{"compound": "free-standing β-Ga2O3 (-201) slab (C2/m phase) with 6 cation layers", "system": "hkl for a 12.2 × 3.0 × 5.8 Å cell, 2×1 in-plane cell, +4 H2O per face per 45 Å²", "method": "LDA on r²SCAN+rVV10 geometries", "remark": "not checked against measurements", "energy relative to the bulk β (C2/m) phase and free H2O at 0 K [meV per cation]": -244.2}